Q: What does DFT-r2SCAN give for In2SnSTe2 (No. 156) (in the unit cell of In2GeSTe2)?
A: The average distance from each atom to its closest neighbor is 2.957 Å and the mean Sn-site bond distance (CN = 6) is 3.019 Å.